B2GP-PLYP-D3(BJ)//ωB97X-D3(BJ) run on the gas-phase ion-pair formation e⁻ + THF → C4H7O⁺ (SMILES [CH]1CCCO1) + H⁻ + e⁻, parent molecule: tetrahydrofuran (remark: not checked against measurements) finished: thermochemical threshold E_th(0 K) = 9.49 eV
RPBE//rev-vdW-DF2 run on MoO2F on Mo(110) with 7.1 preadsorbed C atoms per nm², slab cell with a surface area of 1.12 nm² (remark: the same calculation in rev-vdW-DF2 missed its lab check on clean surfaces; the surface itself rearranges; the layer has a lower arrangement that the search missed; the search may have missed a lower arrangement of the layer; may include a further rebuilding of the surface) finished: adsorption energy E_ads (negative = bound) = -4.63 eV, adsorption energy difference from the bare surface (positive if weaker) = -0.81 eV
harmonic transition-state theory on RPBE//rev-vdW-DF2 run on the reaction TiCl2* + H* → TiCl* + HCl* on Si-terminated TiSi(210) (axes b < c < a) (remark: a stray imaginary mode, so a lower structure may lie near; no saddle was found on the path) finished: log10 of the site-normalized forward rate constant in s⁻¹ at unit coverages, 200 °C = -9.6, log10 of the site-normalized forward rate constant in s⁻¹ at unit coverages, 300 °C = -5.0, log10 of the site-normalized forward rate constant in s⁻¹ at unit coverages, 400 °C = -1.8, lg(k_rev/s⁻¹) at 300 °C, site-normalised, unit coverages = 12.4
HSE06 on r2SCAN geometries run on amorphous InGaZnO4 quenched at 3 K/ps, 96 O atoms, defect-free quenched configuration #3 (remark: such values missed their lab check; a learned potential made the glass) finished: ¹⁷O C_Q magnitude averaged over all sites = 3.82 MHz, mean absolute value of C_Q (e²qQ/h) for ¹⁷O at the 44 sites bound to 3 metal centres = 4.84 MHz, mean absolute value of C_Q (e²qQ/h) for ¹⁷O at the 52 sites bound to 4 metal centres = 2.96 MHz
LAK + Landauer transport run on copper on the Co sublattice at the Σ11 (113)[1-10] symmetric tilt grain boundary in fluorite CoSi2, number of solute atoms per unit GB area = 2.13 nm⁻² (remark: the same calculation in r2SCAN missed its lab check on pure metals' clean boundaries; the solute hardly binds there; the solute's site lies off the boundary plane; may not be converged) finished: additional specific resistance due to the solute = -0.31 fΩ m², resistance-area product = 1.76 fΩ m², mean electron reflection probability = 58.3 %, Landauer conductance per unit cross-sectional area = 0.3317 ×10¹⁵ S/m²
r2SCAN + defect scattering theory run on CuAl (C2/m, No. 12), W-on-Cu substitution (W_Cu), copper site, Wyckoff 2a, monoclinic angle β = 125° (remark: not checked against measurements) finished: orientationally averaged specific residual resistivity (dilute limit) = 33.9 μΩ cm per at.%, Δρ_0,a/c in the dilute limit = 42.9 μΩ cm per at.%, b-axis residual resistivity per atomic percent in the dilute limit = 26.9 μΩ cm per at.%, Δρ_0,c per at.% in the dilute limit = 31.1 μΩ cm per at.%
r2SCAN+rVV10 run on OH-terminated amorphous SiO2 (4.1 OH nm⁻²), reaction O-H* + Mo(C6H6)2 → O-Mo(C6H6)(C6H6·H)* at a full inhibitor layer of (dimethylamino)trimethylsilane (bound by SiMe3(NMe2) + H* → SiC3H9* + C2H7N; 2.8 per nm²), in-plane cell area 1.45 nm² (remark: not checked against measurements; a spectator ligand has slipped on or left its metal; a structure isn't fully relaxed; one patch of a glass that a learned potential made; the slab has a lower form) finished: ΔE‡ relative to the separated reactants = 2.79 eV, transition-state energy difference between the inhibited and uninhibited surfaces (inhibited − uninhibited, each at its best site) = 2.79 eV, reaction energy from the separated reactants to the adsorbed products = 1.62 eV
r2SCAN ΔSCF run on alpha-quartz GeO2, vacancy on the Ge sublattice paired with a H interstitial (V_Ge–H_i), charge -1, atom: Ge with 4 O at 1.68 to 1.81 Å, 2.9 Å from the defect (remark: such values missed their lab check) finished: Ge 2p BE shift vs. pristine crystal = -1.63 eV, Ge 2p BE shift due to initial-state effects, relative to the perfect lattice = -1.60 eV, final-state contribution to the Ge 2p core-level shift relative to the perfect crystal = -0.03 eV
DFT-r2SCAN run on an O vacancy near the interface of orthorhombic Hf0.5Zr0.5O2(100) on amorphous SiO2, 0.7 Å into the orthorhombic Hf0.5Zr0.5O2 from interface 1 (remark: one site in one model; the same calculation in HSE06 missed its lab check) finished: Fermi energy, from the orthorhombic Hf0.5Zr0.5O2 VBM, at which charge states +2 and +1 are equally stable = 3.58 eV, Fermi energy, from the orthorhombic Hf0.5Zr0.5O2 VBM, at which charge states +1 and 0 are equally stable = 4.11 eV
r2SCAN-D4//ωB97X-D3(BJ) run on vapor-phase reaction of CoCl2(TMEDA) with Si2H6 to form CoHCl(TMEDA) and SiH3SiH2Cl, tmeda: tetramethylethylenediamine (remark: not checked against measurements) finished: ΔH of reaction at 298 K = 94.2 kJ/mol
RPBE//rev-vdW-DF2 run on COOH adsorbed on the Ru(0001) surface with 1.9 preadsorbed Cp ligands per nm², slab cell with a surface area of 1.59 nm² (remark: the same calculation in rev-vdW-DF2 missed its lab check on clean surfaces) finished: energy of formation from H2O(g), CH4(g) and H2(g) = 1.94 eV
r2SCAN with HSE06 band edges run on tetragonal rutile SnO2, As interstitial (As_i) (remark: a lower state may be missing; an unsure finite-size correction; the host's gap may be too narrow; the guest may have taken a host atom's site) finished: trap level E_t − E_v (5+/3+) = 1.27 eV, trap depth E_c − E_t (5+/3+) = 1.58 eV
LAK with a full core hole on r2SCAN geometries run on amorphous In-Ga mixed oxide with a molar In-to-Ga ratio of 1:1, O atom (neighbours Ga at 1.81 Å (which has 4 O), In at 2.06 Å (6 O), In at 2.30 Å (6 O); 2.9 Å from the defect) at an O vacancy (charge 0; the missing O was bonded to 1 In and 2 Ga; nearest metals Ga at 1.6 Å, In at 2.2 Å, Ga at 3.1 Å, Ga at 3.7 Å and In at 3.8 Å), broadening width 1 eV, energies corrected to reproduce the experimental peak in ZnO (remark: such values missed their lab check; a learned potential made the glass) finished: oxygen K-edge photoabsorption onset (defined by σ reaching 0.25 Mb) = 531.55 eV, E_centroid (O K-edge XAS, 528–548 eV) = 537.98 eV, energy of the 1st of 3 peaks in the oxygen K-edge X-ray absorption spectrum = 534.1 eV, O K-edge absorption peak energy (2nd of 3 peaks) = 536.9 eV, hν at O K-edge XAS peak 3 of 3 = 545.3 eV
RPBE//rev-vdW-DF2 run on SiHF2 adsorbed on the (110) facet of tetragonal-phase MoSi2 terminated by molybdenum and silicon (remark: the same calculation in rev-vdW-DF2 missed its lab check) finished: energy of formation from HF(g), SiH4(g) and H2(g) = -2.68 eV
r2SCAN+rVV10 run on one iron atom on an unsupported 1H-WSe2 monolayer with a pair of selenium vacancies stacked directly above one another in the two faces, at the relaxed adatom position (remark: this method missed its lab check) finished: out-of-plane distance from the centre plane of the sheet = 1.84 Å
r2SCAN-D4/SMD//B3LYP-D4 run on the aqueous cleavage of the Si-Si bond of SiH3-SiH3 (a cluster model of silicon) by HF with H3O⁺, 3 further explicit waters, etchant at 1 mol/L, its parts already together, direct path with no adduct (remark: this method missed its lab check; the change with temperature is unreliable) finished: log10 of the per-bond transition state theory rate in s⁻¹ at 80 °C with 1 M preformed etchant complex = -8.2
rev-vdW-DF2 run on substitutional F on one Sc site 4.8 Å below the Sc-terminated ScSi(010) surface, axes c < a < b, F relaxes off the site finished: F height above the topmost atoms of the clean surface = -3.87 Å, displacement Δr of F from its nominal lattice site = 2.20 Å, distance from the fluorine atom to its nearest scandium neighbor = 2.16 Å, distance from the fluorine atom to its nearest silicon neighbor = 2.53 Å, q_Bader(F) = -0.85 e, largest host-lattice atomic displacement u_max = 0.22 Å
ωB97M-V/SMD//B3LYP-D4 run on aqueous oxidation of the Ge-Ge bond of Ge(GeH3)(SiH3)(OH)-GeH3 (a cluster model of SiGe) by peracetic acid, extra explicit H2O: 3, etchant: 1 mol/L, mechanism: one-step oxidation (remark: this method missed its lab check; probably too high, as this functional overestimates saddles with a long O-O bond) finished: Gibbs energy of the transition state relative to the separated reactants (3 Ge-O bonds form, Ge-Ge breaks and O-O breaks, 25 °C) = 131.6 kJ/mol
detailed balance with unit sticking on r2SCAN+rVV10//rev-vdW-DF2 run on Cl(ads) as an atomic adsorbate on Si-terminated Mo5Si3(110) (remark: the same calculation in rev-vdW-DF2 missed its lab check on binding energies) finished: log10(k_des/s⁻¹) at 200 °C = -27.1, log10(k_des/s⁻¹) at 300 °C = -19.9, log10(k_des/s⁻¹) at 400 °C = -14.8
LAK on r2SCAN geometries run on a-In–Ga–Zn–O with cation ratio In:Ga:Zn = 3:2:1, O atom (bonded to 1 In and 2 Ga; 3.50 Å from the defect) at interstitial H (charge -1; as H on metal; nearest metals Zn at 1.8 Å, In at 1.9 Å, Ga at 2.9 Å, Zn at 3.1 Å and In at 3.1 Å) (remark: such values missed their lab check; a learned potential made the glass; usually not the lowest form at this charge) finished: ¹⁷O C_Q = -3.50 MHz
DFT-r2SCAN run on fcc rhodium (111) junction with a 7-atomic-plane hcp titanium (0001) liner, bottom/middle/top, surface cell ratio 16:13:16, ε_max = 1%, in-plane rotation of close-packed rows between adjacent crystals 14° (lower interface), 14° (upper interface), twin-related leads (remark: this method missed its lab check; an idealized interface) finished: interfacial adhesion energy between the Ti and the upper Rh = 5.46 J/m^2
r2SCAN+rVV10 with HSE06 band edges run on hexagonal CdSe, Na-on-Cd substitution (Na_Cd) (remark: this method missed its lab check) finished: maximum stable charge state, q_max = 0.00 e, lowest charge state that is stable = -1 e
PBEsol + Landauer transport run on Al at the Σ5 (210)[001] symmetric tilt grain boundary in fcc Rh, substituting for Rh, 3.1 solute atoms per nm² (remark: the same calculation in r2SCAN missed its lab check on pure metals' clean boundaries; may not be converged) finished: additional specific resistance due to the solute = 0.217 fΩ m², resistance-area product = 0.534 fΩ m², mean electron reflection probability = 55.6 %, Landauer conductance per unit cross-sectional area = 1.040 ×10¹⁵ S/m²
r2SCAN+rVV10 run on clean (10-10)-oriented InN surface, reaction Ga (adatom) + In (top layer) → Ga (top layer) + In (adatom) (an adatom's exchange into the top layer), in-plane supercell area 1.61 nm² finished: ΔE_ZPE of activation = -0.01 eV, ZPE correction to the reaction energy = 0.02 eV
DD-PBE0 on r2SCAN+rVV10 geometries run on perovskite BaZrO3, (111) film at +2% biaxial strain, space group R-3c (remark: not checked against measurements) finished: calculated VBM–CBM gap = 4.78 eV
DFT-r2SCAN run on In2O3 in the amorphous state, In atom (bonded to 5 O and 1 H; to 6 O without the defect; 2.18 Å from the defect) at an O vacancy holding two H (charge 0; as two H on metals; the missing O was bonded to 4 In; nearest metals In at 2.0 Å, In at 2.2 Å, In at 2.3 Å, In at 2.6 Å and In at 3.7 Å) (remark: such values missed their lab check, which had only other elements; a learned potential made the glass) finished: ¹¹⁵In quadrupolar coupling constant C_Q = 199 MHz, quadrupolar asymmetry = 0.48
ωB97M-V/SMD//B3LYP-D4 run on aqueous cleavage of the Si-O bond of Si(CH3)2(CH2OC(O)(C(CH3)(=CH2)))-OCH3 by OH⁻, associative attack at 1 molar etchant, with 3 more water molecules included explicitly (remark: this method missed its lab check) finished: electronic energy change on forming the reactant complex from the isolated reactants = -40.7 kJ/mol, electronic energy of the first transition state (Si-O bond formation) relative to the separated reactants = -16.7 kJ/mol, electronic energy of the intermediate adduct with respect to the isolated reactants = -38.4 kJ/mol, second-step (Si–O bond scission) transition-state electronic energy relative to the reactants at infinite separation = -22.5 kJ/mol, electronic energy of the post-reaction complex with respect to the separated reactants = -75.7 kJ/mol
ωB97M-V//ωB97X-D3(BJ) run on WCl2Br → WCl2 + Br (gas phase) (remark: not checked against measurements; a ground state's spin is unsure) finished: energy required to break the bond at T = 0 K = 3.74 eV
ωB97X-D3(BJ) run on the transition state of the gas-phase reaction HfCp2Cl2 + SiH3NHSiH3 → Hf(N(SiH3)2)CpCl2 + CpH, singlet path; second reactant: a molecular model of an imide bridge; surface modeled: silicon nitride finished: H···C separation in the nascent bond = 1.33 Å, Mayer's bond order for the nascent hydrogen-carbon bond = 0.57
HSE06+rVV10 on r2SCAN+rVV10 geometries run on one Ru atom on free-standing graphene with a divacancy whose 4 rim atoms are each terminated by one H (remark: the same calculation in r2SCAN+rVV10 missed its lab check) finished: transition-state energy for penetration relative to the free atom = -1.69 eV, energy at the top of the pass-through path measured from the adatom state on the pristine monolayer = -0.33 eV
r2SCAN+rVV10//rev-vdW-DF2 run on the reaction SiHOH* → OH* + SiH* on Si-terminated tetragonal WSi2(112) (remark: the same calculation in rev-vdW-DF2 missed its lab check) finished: energy barrier for the surface reaction from the adsorbed initial state = 0.47 eV
DFT-r2SCAN run on substitutional F on the O site in amorphous In-Zn-O (In:Zn = 5:1), for E_F at the conduction band minimum and ½F2 and ½O2 reservoirs, at the oxygen site formerly bound to indium at 2.10, 2.11 and 2.15 Å (remark: a learned potential made the glass; not checked against measurements; one site in one model; may include the glass's own relaxation; the ion has left its site, so it's more like an interstitial near a neutral vacancy; in a larger cell the conduction band may take its electrons) finished: defect formation energy, q = -1 = 1.13 eV